Computed values

[DFT (PBEsol)] W2MoSi6 (#69): D(E) averaged from about 0.4 eV below to about 0.4 eV above EF = 0.132 states/eV per atom
[DFT (PBEsol)] HfNi3 (P63/mmc), Zr substituting for Hf, 1 in 6: D(E) averaged from about 0.4 eV below to about 0.4 eV above EF = 0.386 states/eV per atom
[LDA (VWN)] B2 LiPd, Ag_{Pd} defect, substituted fraction x = 1/16: D(E) averaged from about 0.4 eV below to about 0.4 eV above EF = 0.295 states/eV per atom
[DFT (PBE)] In4Ga4Sb7As (#6): D(E) averaged from about 0.4 eV below to about 0.4 eV above EF = 0.077 states/eV per atom, enthalpy of mixing ΔH_mix from the R3m end members InGaSb2 and InGaAs2 = 18.16 meV atom⁻¹
[DFT (LDA)] HfZrN2 (#123), Ta_{Zr} defect, -0.8% biaxial strain in the (001) plane, 1/8 doping (remark: doubtful): D(E) averaged from about 0.4 eV below to about 0.4 eV above EF = 0.297 states/eV per atom
[DFT (PBE)] ScTaMo4 (#216), Zr_{Sc} defect, substituted fraction x = 1/4: D(E) averaged from about 0.4 eV below to about 0.4 eV above EF = 0.588 states/eV per atom
[DFT (PBEsol)] Ti2Ru3Al3 (#115): D(E) averaged from about 0.4 eV below to about 0.4 eV above EF = 0.609 states/eV per atom
[DFT (PBE)] Pt6Ge2Si (#174): D(E) averaged from about 0.4 eV below to about 0.4 eV above EF = 0.211 states/eV per atom
[rev-vdW-DF2] TiMoS2Te2 (P3m1), Sc substituting for Ti, 1 in 4: D(E) averaged from about 0.4 eV below to about 0.4 eV above EF = 0.390 states/eV per atom
[MS2] Mg3FeB8 (#65): D(E) averaged from about 0.4 eV below to about 0.4 eV above EF = 0.263 states/eV per atom, spin polarisation near the Fermi level = 9.60 %, maximum spin magnetic moment on a single atom = 1.432 μB
[r²SCAN+rVV10] costibite CoSbS (Pmn21): D(E) averaged from about 0.4 eV below to about 0.4 eV above EF = 0.150 states/eV per atom
[DFT (PBE)] YTiGe (#129), Y_{i}^0 defect, 24 atoms/cell: D(E) averaged from about 0.4 eV below to about 0.4 eV above EF = 0.916 states/eV per atom
[DFT (PBEsol)] Hf6C5 (#12), B_{C} defect (site 3 of 3), substituted fraction x = 1/15: D(E) averaged from about 0.4 eV below to about 0.4 eV above EF = 0.233 states/eV per atom
[DFT (PBEsol)] HfNbCN (#160): D(E) averaged from about 0.4 eV below to about 0.4 eV above EF = 0.314 states/eV per atom
[DFT (r2SCAN)] TaNb2N3 (#31), S_{N} defect (next to 5 Nb and 1 Ta), 8.33% S doping: D(E) averaged from about 0.4 eV below to about 0.4 eV above EF = 0.106 states/eV per atom
[DFT (r2SCAN)] TiVO4 (Pc): D(E) averaged from about 0.4 eV below to about 0.4 eV above EF = 0.283 states/eV per atom, spin polarisation near the Fermi level = 99.38 %, maximum spin magnetic moment on a single atom = 0.787 μB
[SCAN] copper chromium diselenide (#160): D(E) averaged from about 0.4 eV below to about 0.4 eV above EF = 0.077 states/eV per atom, spin polarisation near the Fermi level = 58.58 %, maximum spin magnetic moment on a single atom = 3.018 μB
[DFT (PBE)] ScAlAs2 (#166): D(E) averaged from about 0.4 eV below to about 0.4 eV above EF = 0.228 states/eV per atom
[DFT (PBEsol)] monoclinic barium bismuthate (#12), N_{O} defect (3-fold site), 16.7% N doping: D(E) averaged from about 0.4 eV below to about 0.4 eV above EF = 0.158 states/eV per atom
[DFT (LDA)] MoAl5 (#167), V_{Al}^0 defect (next to 9 Al and 3 Mo), 48 atoms/cell: D(E) averaged from about 0.4 eV below to about 0.4 eV above EF = 0.209 states/eV per atom
[DFT (LDA)] Ti3CrN4 (P4/mmm): D(E) averaged from about 0.4 eV below to about 0.4 eV above EF = 0.481 states/eV per atom, maximum spin magnetic moment on a single atom = 1.840 μB
[SCAN] Sn5C3 (#215), Bi_{Sn} defect (4-fold site), substituted fraction x = 1/20: D(E) averaged from about 0.4 eV below to about 0.4 eV above EF = 0.239 states/eV per atom
[DFT (PBE)] TaCuAl10 (#2), V_{Al}^0 defect (next to 9 Al and 3 Cu), 36 atoms/cell: D(E) averaged from about 0.4 eV below to about 0.4 eV above EF = 0.390 states/eV per atom
[rVV10] HfTiGeSi3 (#5): D(E) averaged from about 0.4 eV below to about 0.4 eV above EF = 0.343 states/eV per atom
[SCAN] RhTe2 (Pa-3): D(E) averaged from about 0.4 eV below to about 0.4 eV above EF = 0.618 states/eV per atom
[DFT (PBE)] CoPtRhCuAl8 (#65): D(E) averaged from about 0.4 eV below to about 0.4 eV above EF = 0.422 states/eV per atom
[DFT (r2SCAN)] Al4HfZrC5 (#8), Cl_{C} defect (site 5 of 5), substituted fraction x = 1/15: D(E) averaged from about 0.4 eV below to about 0.4 eV above EF = 0.101 states/eV per atom
[DFT (PBEsol)] Si4Ge3Sn (P3m1), neutral Ge vacancy (next to 4 Si), 32-atom cell: D(E) averaged from about 0.4 eV below to about 0.4 eV above EF = 0.195 states/eV per atom
[DFT (LDA)] CdSnSb2 (R3m), Al substituting for Sn, 1 in 7: D(E) averaged from about 0.4 eV below to about 0.4 eV above EF = 0.238 states/eV per atom
[SCAN] CrB-type CaSi (Cmcm), Ga substituting for Si, 25% Ga: D(E) averaged from about 0.4 eV below to about 0.4 eV above EF = 0.288 states/eV per atom
[DFT (r2SCAN)] TaWSi4 (#12), V_{Si}^0 defect (next to 5 Si, 3 Ta and 2 W), 36 atoms/cell: D(E) averaged from about 0.4 eV below to about 0.4 eV above EF = 0.297 states/eV per atom
[DFT (PBEsol)] L12 ThRh3, Th_{Rh}^0 defect, 32 atoms/cell: D(E) averaged from about 0.4 eV below to about 0.4 eV above EF = 0.814 states/eV per atom